Calculated properties

Cu₄BiAsI₄ (R3m, #160) by HSE06+D3 → energy of formation -0.2 eV per atom
ZrGeSi (021) (Cmcm, #63) by PBEsol → work function 4.7 eV
ZrPbO₄ (P2/c, #13) by HSE06 → computed least direct gap 3.45 eV
Cu₁₅Pt₈Li (Fmmm, #69) by r2SCAN → density 13.61 g/cm³, energy above competing phases 22 meV/atom, cohesive energy 4.58 eV/atom, states at Fermi level 0.42 per eV per atom
Pd₂S₃ (Pmmn, #59) by r²SCAN+rVV10 → density 4.84 g/cm³, energy above competing phases 88 meV/atom, cohesive energy 3.91 eV/atom
Sn₄CuNi₂CoLi₄ (P2₁/m, #11) by r2SCAN → volume 16 Å³ per atom
Sn₂BF₇ (P2₁/m, #11), ISPIN = 1 by r²SCAN+rVV10 → density 4.20 g/cm³, cohesive energy 4.67 eV/atom
GaRe₆As₁₃ (R3m, #160) by HSE06 → computed band gap 1.3 eV